DFT results

Formula & Symmetry & System & Functional & Result \\
\hline
Ra$_2$PaSbO$_6$ & #148 & - & r2SCAN meta-GGA & net magnetic moment 0.0 μB per atom \\
trimanganese tetraoxide & #166 & element: Mn & PBEsol+U+V & mean U by linear response 6.91 eV; mean V to the ligands by linear response 1.06 eV; d share of the valence-band top by PBEsol+U+V 30 % \\